First-principles data

PdTa (P4/nmm) by OFR2 => electronic DOS in a window of about ±0.4 eV centered on the Fermi energy 0.601 states/eV per atom
Hf4NbC5 (R-3m) by r2SCAN meta-GGA => lattice constant a 3.256 angstrom, c-axis lattice parameter 39.91 angstrom
YPtAl (Pnma), (010) surface, 4.4 Å film by DFT (PBEsol) => surface energy 1.60 J/m2
N3NbTa2 (P-6), Bi_Ta (3-fold site), 1 in 12 by DFT (PBEsol) => electronic DOS in a window of about ±0.4 eV centered on the Fermi energy 0.146 states/eV per atom
Cu2Sb2S5 (C2/m) by rVV10 => wavenumber of the lowest-lying optical phonon at the Brillouin zone centre (negative if imaginary) 40.94 1/cm
Ge4Mo2VZr3 (Amm2) by r2SCAN meta-GGA => average volume per atom 17.1 Å³ per atom
Sc2Ni3Si (P63/mmc), neutral Ni vacancy, 36-atom cell, from the pure elements by DFT-LDA (remark: doubtful: it includes the strain energy of another functional's geometry) => E_form 2.71 eV
AgMo7 (C2/m), Au_Ag, 1 in 4 by HISS => electronic DOS in a window of about ±0.4 eV centered on the Fermi energy 0.444 states/eV per atom
ordered Hf0.5Zr0.5O2(110) slab (I41/amd), 3.6 Å film by HSE06 hybrid DFT => conduction band minimum below the vacuum level 1.75 eV
At2H4MgO2 (C2/m), neutral V_At, 36-atom cell, from the pure elements by r²SCAN+rVV10 (remark: doubtful: it includes the strain energy of another functional's geometry) => E_form 3.68 eV
GaInN4Sc2 (Pmmm), C_N (next to 2 Ga and 4 Sc), 1 in 16 by DFT (PBEsol) => calculated gap between the highest occupied and lowest unoccupied levels 0.000 eV
As2Ba2CaCd2MgP2 (Cm) by HSEsol (remark: doubtful: it includes the strain energy of another functional's geometry) => mixing enthalpy with respect to Cmc21 BaCaCdPAs and Cmc21 BaMgCdPAs -2.404 meV/atom